DFT results

Task: estimate the PBE0-D3(BJ) on r²SCAN+rVV10 geometries result for the reaction Si-O + HBr → Si-Br + H-O of one molecule with one Si-O bond in amorphous silicon oxycarbide with 9% C and no H (modelled as Si42C10O64) (at one 1.68 Å bond picked for a low transition state, with the attacked Si bonded to 3 O and 1 C, and the leaving O to 2 Si at an angle of 125° to the bond) (remark: not checked against measurements; the glass is a bond-switching model).
Answer: initial-state energy (molecule next to the bond) referenced to the free gas and the bare glass -0.54 eV

Task: estimate the rev-vdW-DF2 on r²SCAN+rVV10 geometries result for the reaction Si-C + CH3OH → Si-OCH3 + H-C of one molecule with one Si-C bond in amorphous hydrogenated silicon carbide (a-SiC:H) containing 42 at.% hydrogen (Si40C44H60 model) (attack at Si in 4-fold C coordination, breaking a typical 1.89 Å bond to C, which has 2 H and 2 Si nearest neighbors and bond angles of 105°, 107° and 115° with that bond) (remark: not checked against measurements; the glass is a bond-switching model).
Answer: initial-state energy (molecule next to the bond) referenced to the free gas and the bare glass 0.22 eV

Task: estimate the rev-vdW-DF2 on r²SCAN+rVV10 geometries result for the reaction Al-O + H2 → Al-H + H-O of one molecule with one Al-O bond in HfAl2O5 in non-crystalline form (at a representative 1.79 Å Al–O bond, with the attacked Al coordinated by 4 O, and the leaving O by 1 Al and 2 Hf at 120° and 128° to that bond) (remark: not checked against measurements; a learned potential made the glass; the search is unsure in glasses with a metal).
Answer: initial-state energy (molecule next to the bond) referenced to the free gas and the bare glass 0.29 eV

Task: estimate the rev-vdW-DF2 on r²SCAN+rVV10 geometries result for the reaction Si-O + H2 → Si-H + H-O of one molecule with one Si-O bond in amorphous Hf2Si2O5N2 (at one 1.59 Å bond picked as typical, with the attacked Si bonded to 2 O and 2 N, and the leaving O to 1 Si and 1 Hf at an angle of 171° to the bond) (remark: not checked against measurements; a learned potential made the glass; the search is unsure in glasses with a metal).
Answer: initial-state energy (molecule next to the bond) referenced to the free gas and the bare glass -0.25 eV